DFT results

r²SCAN ΔSCF on HSE06 geometries run on HfO₂/SiO₂/Si(110), O atom (bonded to 1 H at 0.98 Å and 2 Si at 1.73 to 1.86 Å; bonded to the added H; 0.8 Å into the amorphous SiO2 from the Si/SiO2 interface at the channel's lower face) at interstitial H (charge +1; 1.5 Å into the amorphous SiO2 from the Si/SiO2 interface at the channel's lower face) in a stack (remark: atoms' shifts narrowly missed their lab check; one small model of the interface) finished: change in the same atom's O 1s binding energy on introducing the defect = 3.13 eV
HSE06 (partly with r²SCAN force constants) + T-matrix and Boltzmann transport run on cubic BAs, Coᵢ defect, net charge: +1, unpaired electrons: 2, free-carrier scattering omitted (remark: the same calculation in r2SCAN missed its lab check on dopants that give free carriers; leaves out scattering by the defect's spin or reorientation; from a small supercell, whose images affect the defect strongly) finished: defect concentration for a 10% reduction in lattice thermal conductivity at 300 K = 3.6e+17 cm^-3, defect concentration for a 50% reduction in lattice thermal conductivity at 300 K = 3.9e+18 cm^-3
HSE06 hybrid DFT run on interstitial H near the interface of Si₃N₄ on the polar faces of GaN, 2.3 Å from interface 1 on the GaN side, Ga-polar GaN(0001)/Si₃N₄, bound to 1 N in the +1 charge state and 2 Ga in the -1 state (remark: one site in one model; one charge is only metastable; this method missed its lab check; includes rebonding) finished: total mass-weighted displacement, +1/0 = 8.1 amu^½ Å
RPBE on r²SCAN geometries run on Re in P6₃/mmc, vacancy-assisted niobium migration, substitutional on the Re site, paired with V_Re (remark: the same calculation in r2SCAN missed its lab check on differences between solutes) finished: activation energy of diffusion with equilibrium vacancies = 4.41 eV, activation energy for diffusion with a frozen-in vacancy concentration = 1.28 eV
r²SCAN molecular dynamics run on rearranged form of bare monoclinic HfO2(001), then modified (O replaced by 2 F: 0.9 per nm²), recoil ejection of HfF from the surface, kick along the outward normal to the group HfF as a whole with ligands that it shared with its neighbours, which has 5 Hf-O and 1 F-Hf bonds to the surface and whose Hf lies 1.20 Å below the highest atom, 1.06 nm² cell at 0 K, one trajectory after a recoil of 18.98 eV, the departing fragment being the kicked atoms with any ligands that hung on them, less any that have broken away finished: maximum decelerating force on the outgoing fragment = 6.32 eV/Å, rise of the departing fragment at the peak restoring force = 0.92 Å
r²SCAN+rVV10 run on amorphous InGaZnO₄ surface with 6.9 OH groups per nm², band of the bend of OH bonded to two Zn (the lower in wavenumber of 2 such; one mode per cell) at the reacting site before the step O-H* + O-ZnEt* → (O)2Zn* + C2H6 (earlier: ZnEt2 binds at O-H and loses Et as C2H6), cell covering 1.2 square nanometres (remark: such values missed their lab check in r2SCAN+rVV10; one small patch, and a learned potential made the glass; less sure, as it couples to atoms that were held) finished: ν̃_harm = 667 cm^-1, harmonic frequency of the deuterated isotopologue (D replacing H) = 490 cm^-1
HSE06 hybrid DFT run on HfZrO₄ in Pc, (Ti_Hf–Al_Zr) defect complex, polar orthorhombic phase, Hf and Zr in alternate (001) planes, charge -2, spin 1/2, about C1 symmetry, nucleus: O with 1 Ti at 2.11 Å, 2 Zr at 2.15 to 2.31 Å and 1 Hf at 2.18 Å, 2.11 Å from the atom with the most spin finished: isotropic hyperfine interaction with the oxygen-17 nucleus = 2.68 MHz, anisotropic part b of the ¹⁷O hyperfine interaction (A∥ = a_iso + 2b) = -1.90 MHz, ¹⁷O quadrupole coupling constant = -1.05 MHz, electric field gradient asymmetry parameter = 0.22, local spin population from Voronoi analysis = 0.016 electrons, spin-up minus spin-down p occupation in the atom's PAW sphere = 0.001 electrons
HSE06-D3(BJ)//r²SCAN+rVV10 run on GaF₃(011̄2) with one added GaF₃ unit, ligand transfer F* + Hhfac → hfac* + HF, which hands hfac to the added Ga atom (originally bonded to 6 F), simulation cell with a 2.01 nm² cross-section parallel to the surface (remark: not checked against measurements; a surface atom is also pulled from its site) finished: reaction energy from the strongest-bound state located to the separated products = 1.25 eV